Computed values

At the rev-vdW-DF2 level, Mo(C2H4)I3 on Mo(110) (remark: some starts fell apart, so it may be short-lived) shows an intramolecular C–H bond length of the adsorbed species of 1.15 angstrom and a largest Mo-I bond length inside the adsorbate of 2.99 angstrom.
According to rev-vdW-DF2, RuO(chd) adsorbed on Ru(10-15) (chd: 1,3-cyclohexadiene) has an intramolecular C–H bond length of the adsorbed species of 1.15 angstrom and an intramolecular Ru–O bond length of the adsorbed species of 2.03 angstrom.